{"compound": "Ru", "space_group": "P63/mmc", "system": "randomly placed Cl atoms on Ru sites, 3.1 per 100 lattice sites", "method": "DFT (PBEsol)", "shortest distance from Cl to the nearest Cl [Å]": 2.75, "shortest distance from Cl to the nearest Ru [Å]": 2.28, "shortest distance from Ru to the nearest Ru [Å]": 2.52}